Computed values

- β-silicon nitride (space group No. 176), Pt dopant on a Si site, charge -1, spin 1/2, about C1 symmetry, nucleus: N with 3 Si at 1.74 to 1.78 Å, 3.04 Å from the atom with the most spin: HSE isotropic ¹⁴N hyperfine coupling a 6.81 MHz, axial ¹⁴N hyperfine coupling b (A∥ = a + 2b) 1.76 MHz, quadrupole coupling eQVzz/h of ¹⁴N -2.05 MHz, field-gradient asymmetry η 0.21, net spin on the atom (in its Voronoi cell) 0.037 electrons, net s spin on the atom (in its PAW sphere) 0.003 electrons
- aluminum nitride, As dopant on an Al site, charge -1, spin 1/2, about Cs symmetry, nucleus: N with 4 Al at 1.88 to 1.90 Å, 3.33 Å from the atom with the most spin, mean of 2 alike: DD-PBE0 on HSE06 geometries (remark: this charge is never the stable one) isotropic ¹⁴N hyperfine coupling a 5.44 MHz, axial ¹⁴N hyperfine coupling b (A∥ = a + 2b) 0.85 MHz, quadrupole coupling eQVzz/h of ¹⁴N 0.13 MHz, net spin on the atom (in its Voronoi cell) 0.023 electrons
- gallium nitride, antisite N on the Ga sublattice, charge +1, spin 1/2, about C3v symmetry, nucleus: N with 3 Ga at 1.87 Å, 2.5 Å from the atom with the most spin: PBEsol on HSE06 geometries isotropic ¹⁴N hyperfine coupling a 28.3 MHz, axial ¹⁴N hyperfine coupling b (A∥ = a + 2b) 10.2 MHz, quadrupole coupling eQVzz/h of ¹⁴N -0.52 MHz, net spin on the atom (in its Voronoi cell) 0.217 electrons
- Si2N2O (space group Cmc21), vacancy of O, charge -1, spin 1/2, about C1 symmetry, nucleus: N with 3 Si at 1.72 to 1.79 Å, 1.79 Å from the atom with the most spin: HSE isotropic ¹⁴N hyperfine coupling a 17.8 MHz, axial ¹⁴N hyperfine coupling b (A∥ = a + 2b) 0.65 MHz, quadrupole coupling eQVzz/h of ¹⁴N -2.26 MHz, field-gradient asymmetry η 0.24, net spin on the atom (in its Voronoi cell) 0.028 electrons, net s spin on the atom (in its PAW sphere) 0.005 electrons
- 4H-silicon carbide, N–N complex (N$_\text{C}$–N$_\text{i}$), 4H polytype, charge +1, spin 1/2, on the quasi-cubic site of C, about Cs symmetry, nucleus: N with 1 C at 1.38 Å and 2 Si at 1.67 to 1.72 Å, part of the defect, 1.38 Å from the atom with the most spin: PBEsol on HSE06 geometries isotropic ¹⁴N hyperfine coupling a -2.70 MHz, axial ¹⁴N hyperfine coupling b (A∥ = a + 2b) 4.25 MHz, quadrupole coupling eQVzz/h of ¹⁴N -3.10 MHz, net spin on the atom (in its Voronoi cell) 0.075 electrons
- quartz (silica) (space group No. 154), N–N complex (N$_\text{O}$–N$_\text{O}$), charge +1, spin 1/2, about C1 symmetry, nucleus: N with 1 N at 1.38 Å and 2 Si at 1.81 to 1.87 Å, part of the defect and with the most spin: r2SCAN on HSE06 geometries (remark: in a test radical the isotropic part was over 25% off the all-electron value) isotropic ¹⁴N hyperfine coupling a 31.9 MHz, axial ¹⁴N hyperfine coupling b (A∥ = a + 2b) 24.9 MHz
- ordered Hf$_{0.5}$Zr$_{0.5}$O$_{2}$ (space group No. 7), N in an interstitial position, polar orthorhombic phase, Hf and Zr in alternate (001) planes, charge -2, spin 1/2, about C1 symmetry, nucleus: N with 1 O at 2.05 Å, 2 Zr at 2.11 to 2.27 Å and 2 Hf at 2.11 to 2.46 Å, part of the defect and with the most spin: r2SCAN on HSE06 geometries (remark: this charge is never the stable one; in a test radical the isotropic part was over 25% off the all-electron value) isotropic ¹⁴N hyperfine coupling a 38.7 MHz, axial ¹⁴N hyperfine coupling b (A∥ = a + 2b) 31.5 MHz
- HfSiO4 (space group I41/amd), N on O's site next to a vacancy of O, charge 0, spin 1/2, about Cs symmetry, nucleus: N with 1 Si at 1.63 Å and 2 Hf at 2.11 Å, part of the defect, 1.63 Å from the atom with the most spin: r2SCAN on HSE06 geometries (remark: this charge is never the stable one; in a test radical the isotropic part was over 25% off the all-electron value) isotropic ¹⁴N hyperfine coupling a 19.6 MHz, axial ¹⁴N hyperfine coupling b (A∥ = a + 2b) 6.70 MHz
- InGaZnO4 (space group P2/m), N on O's site next to a vacancy of Zn, Ga and Zn ordered in rows, charge -2, spin 1/2, on the O site with 2 Ga and 2 Zn at a mean 2.03 Å, about Cs symmetry, nucleus: N with 2 Ga at 1.90 Å and 1 Zn at 1.95 Å, part of the defect and with the most spin: PBEsol on HSE06 geometries isotropic ¹⁴N hyperfine coupling a 27.0 MHz, axial ¹⁴N hyperfine coupling b (A∥ = a + 2b) 38.2 MHz, quadrupole coupling eQVzz/h of ¹⁴N 3.65 MHz, net spin on the atom (in its Voronoi cell) 0.835 electrons
- hexagonal boron nitride, B vacancy, at the measured lattice, charge -2, spin 1/2, about Cs symmetry, nucleus: N with 3 B at 1.44 to 1.49 Å, 2.47 Å from the atom with the most spin, mean of 2 alike: HSE isotropic ¹⁴N hyperfine coupling a 8.59 MHz, axial ¹⁴N hyperfine coupling b (A∥ = a + 2b) 1.32 MHz, quadrupole coupling eQVzz/h of ¹⁴N -0.18 MHz, field-gradient asymmetry η 0.74, net spin on the atom (in its Voronoi cell) 0.021 electrons, net s spin on the atom (in its PAW sphere) 0.003 electrons
- diamond cubic Si (space group Fd-3m), Au on Si's site next to N on Si's site, charge 0, spin 1, about C3v symmetry, nucleus: N with 3 Si at 1.85 Å, part of the defect, 2.97 Å from the atom with the most spin: PBEsol on HSE06 geometries (remark: the ground state is unsure) isotropic ¹⁴N hyperfine coupling a 0.14 MHz, axial ¹⁴N hyperfine coupling b (A∥ = a + 2b) -0.20 MHz, quadrupole coupling eQVzz/h of ¹⁴N -2.75 MHz, net spin on the atom (in its Voronoi cell) 0.017 electrons